DFT results

substitutional N at the O site in amorphous InGaZnO4 quenched at 270 K/ps, charge 0, with N bonded to Ga at 1.89 Å, Zn at 1.96 Å, Zn at 2.18 Å, In at 2.18 Å
functional: r2SCAN
remark: a learned potential made the glass
QTAIM charge of that N atom: -1.23 e

perovskite-type SrTiO3 in which aluminum replaces 1 of the titanium atoms and fluorine replaces 1 of the oxygen atoms in 8 formula units, zero-stress geometry in P1, lowest-energy atomic arrangement found, axes chosen so that a_pc ≤ b_pc ≤ c_pc
functional: LDA
remark: not checked against measurements; the cell is polar, so this may be a frozen ferroelectric's response; omits the quantum motion that keeps real SrTiO3 non-polar; includes local shifts around the defects
ionic polarization P_ion (nominal charges): 7.0 μC cm⁻²

splitting of an adsorbed H2 molecule into 2 H adatoms on Ir(111)
functional: harmonic transition-state theory on rev-vdW-DF2
remark: this method missed its lab check on barriers; a stray imaginary mode, so a lower structure may lie near; the saddle is mainly another motion than the bond's breaking
log10(k_f/s⁻¹) at 200 °C: 10.7
log10(k_f/s⁻¹) at 300 °C: 10.8
log10(k_f/s⁻¹) at 400 °C: 10.9
log10 of the reverse reaction rate per site in s⁻¹ at unit coverages and 300 °C: 6.0
log10 of the reaction probability per gas-surface collision at 300 °C: -0.4

an extra Cu atom in amorphous Ta2O5, charge +2, mean over cells
functional: r2SCAN
remark: not checked against measurements; a learned potential made the glass
ΔE‡ for 10 Å migration from the lowest-energy site: 1.61 eV